Calculated properties

* cobalt (0001) bearing a complete H adlayer in the fcc positions: r²SCAN ΔSCF on r²SCAN+rVV10 geometries (remark: its calibration, in a metal, may not carry over) Co 2p3/2 core-level binding energy of interior atoms in the bulk, relative to EF and calibrated against one experimental line 778.42 eV